{"formula": "monoclinic SrGeN2O8", "sg": "C2/m, no. 12", "xc": "DFT-PBEsol", "frequency of the lowest Γ-point optical mode (negative values denote imaginary frequencies) [cm⁻¹]": -54.27, "average electronic part of the relative permittivity": 3.591, "zero-frequency electronic refractive index (directional average)": 1.895}